Calculated properties

Task: estimate the DFT (r2SCAN) result for hexagonal cesium auride oxide (Cs₃AuO) (space group P6₃/mmc).
Answer: non-SOC r2SCAN band gap 1.70 eV

Task: estimate the DFT (r2SCAN) result for triclinic C₁₈H₁₄AuCl₂PS (space group P1̄).
Answer: non-SOC r2SCAN band gap 2.70 eV

Task: estimate the DFT (r2SCAN) result for triclinic C₁₀H₆CrO₅ (space group P1̄).
Answer: non-SOC r2SCAN band gap 2.53 eV

Q: What does DFT (r2SCAN) give for orthorhombic Cs₂ZnH₄ (space group Pnma)?
A: The non-SOC r2SCAN band gap is 4.35 eV.

Q: What does DFT (r2SCAN) give for monoclinic Cs₂ZnZr₂F₁₂·6H₂O (space group P2₁/c)?
A: The non-SOC r2SCAN band gap is 6.13 eV.

Q: What does DFT (r2SCAN) give for triclinic (H₃O)₂MgZr₂(SO₄)₆·2H₂O (space group P1)?
A: The non-SOC r2SCAN band gap is 2.98 eV.

Q: What does DFT (r2SCAN) give for cubic Sr₂AuAs (space group Fm3̄m)?
A: The non-SOC r2SCAN band gap is 0.74 eV.

Q: What does DFT (r2SCAN) give for ThHfN2Te (space group P21/m)?
A: The non-SOC r2SCAN band gap is 1.69 eV.

Task: estimate the DFT (r2SCAN) result for tetragonal K₄OI₂ (space group I4/mmm).
Answer: non-SOC r2SCAN band gap 1.83 eV

Q: What does DFT (r2SCAN) give for monoclinic Cs₂SiSe₄ (space group C2/m)?
A: The non-SOC r2SCAN band gap is 2.26 eV.

Q: What does DFT (r2SCAN) give for K2LaNb5O15 (space group P4/mbm)?
A: The non-SOC r2SCAN band gap is 2.43 eV.

Q: What does DFT (r2SCAN) give for LiTl3Zr3S8 (space group R-3m)?
A: The non-SOC r2SCAN band gap is 1.01 eV.